Simulation summary

cyclic CH2CH2CH2CH2CH2 adsorbed on the Rh(211) surface was studied in rev-vdW-DF2, where its ΔE_ZPE,ads equals -0.07 eV, its adsorbate net charge from Bader charge analysis equals 0.04 e, its change in work function due to adsorption of one adsorbate per 1.07 nm² equals -0.64 eV and its top harmonic vibrational frequency of the adsorbed species equals 2999 cm-1. Hacac adsorbed on Si-terminated CoSi2(111) (Hacac: acetylacetone (enol)) was studied in rev-vdW-DF2, where its ΔE_ZPE,ads equals 0.02 eV, its adsorbate net charge from Bader charge analysis equals -0.99 e, its change in work function due to adsorption of one adsorbate per 1.12 nm² equals -0.85 eV and its top harmonic vibrational frequency of the adsorbed species equals 3043 cm-1. SiHCl3 on Ir(111) was studied in rev-vdW-DF2 (remark: some starts fell apart, so it may be short-lived), where its ΔE_ZPE,ads equals 0.01 eV, its adsorbate net charge from Bader charge analysis equals 0.01 e, its change in work function due to adsorption of one adsorbate per 1.03 nm² equals -0.71 eV and its top harmonic vibrational frequency of the adsorbed species equals 2232 cm-1. CH3NC(CH3)NCH2 on Co(0001) was studied in rev-vdW-DF2, where its ΔE_ZPE,ads equals 0.03 eV, its adsorbate net charge from Bader charge analysis equals -0.64 e, its change in work function due to adsorption of one adsorbate per 0.85 nm² equals -1.42 eV and its top harmonic vibrational frequency of the adsorbed species equals 3057 cm-1. CH2CO on Ru(10-15) was studied in rev-vdW-DF2, where its ΔE_ZPE,ads equals 0.07 eV, its adsorbate net charge from Bader charge analysis equals -0.79 e, its change in work function due to adsorption of one adsorbate per 1.35 nm² equals -0.09 eV and its top harmonic vibrational frequency of the adsorbed species equals 3085 cm-1. CH3NH2/θ-CuAl2(001) (Al-terminated) was studied in rev-vdW-DF2, where its ΔE_ZPE,ads equals 0.08 eV, its adsorbate net charge from Bader charge analysis equals -0.10 e, its change in work function due to adsorption of one adsorbate per 1.46 nm² equals -0.61 eV and its top harmonic vibrational frequency of the adsorbed species equals 3350 cm-1. CH3CHCHC(CH3)O* on Al/Ni-terminated NiAl(110) was studied in rev-vdW-DF2, where its ΔE_ZPE,ads equals 0.01 eV, its adsorbate net charge from Bader charge analysis equals -1.23 e, its change in work function due to adsorption of one adsorbate per 0.94 nm² equals -0.78 eV and its top harmonic vibrational frequency of the adsorbed species equals 3009 cm-1. CH3F adsorbed on Ni/Si-terminated NiSi(111) was studied in rev-vdW-DF2, where its ΔE_ZPE,ads equals 0.02 eV, its adsorbate net charge from Bader charge analysis equals -0.04 e, its change in work function due to adsorption of one adsorbate per 1.16 nm² equals -0.33 eV and its top harmonic vibrational frequency of the adsorbed species equals 3039 cm-1. C2H6 adsorbed on Si-terminated tetragonal MoSi2(112) was studied in rev-vdW-DF2, where its ΔE_ZPE,ads equals 0.01 eV, its adsorbate net charge from Bader charge analysis equals -0.03 e, its change in work function due to adsorption of one adsorbate per 1.24 nm² equals -0.05 eV and its top harmonic vibrational frequency of the adsorbed species equals 3006 cm-1. MoOI2 adsorbed on Mo(111) was studied in rev-vdW-DF2 (remark: a bond is so stretched that an adsorbate may be little more than its pieces), where its ΔE_ZPE,ads equals 0.02 eV, its adsorbate net charge from Bader charge analysis equals -1.49 e, its change in work function due to adsorption of one adsorbate per 1.2 nm² equals -0.09 eV and its top harmonic vibrational frequency of the adsorbed species equals 501 cm-1. Si2H6 on tetragonal WSi2(112) with Si termination was studied in rev-vdW-DF2, where its ΔE_ZPE,ads equals 0.02 eV, its adsorbate net charge from Bader charge analysis equals -0.05 e, its change in work function due to adsorption of one adsorbate per 1.24 nm² equals -0.02 eV and its top harmonic vibrational frequency of the adsorbed species equals 2148 cm-1. TiI4* on Si-terminated C54-TiSi2(111) was studied in rev-vdW-DF2 (remark: some starts fell apart, so it may be short-lived), where its ΔE_ZPE,ads equals 0 eV, its adsorbate net charge from Bader charge analysis equals -0.37 e, its change in work function due to adsorption of one adsorbate per 1.36 nm² equals 0.27 eV and its top harmonic vibrational frequency of the adsorbed species equals 248 cm-1.